Mg4Ga2N (I4_1/amd, tetragonal), neutral Mg vacancy (9-fold site), 28-atom cell
functional: r²SCAN
density of states within about 0.4 eV of the Fermi level: 0.241 states/eV per atom

Mn2SnS6 (C2/m, monoclinic), neutral Mn self-interstitial, 27-atom cell
functional: HSE06
calculated gap between filled and empty levels: 0.000 eV
net spin moment of the cell: 25 μB
largest spin moment on one atom: 4.400 μB

Sc2RhPd (P4/mmm)
functional: r²SCAN+SOC
remark: doubtful: it includes the strain energy of another functional's geometry
formation energy: -1.00 eV per atom

MnCuGa (P-62m)
functional: r²SCAN
density of states within about 0.4 eV of the Fermi level: 0.437 states/eV per atom
spin polarisation near the Fermi level: -37.02 %
largest spin moment on one atom: 3.545 μB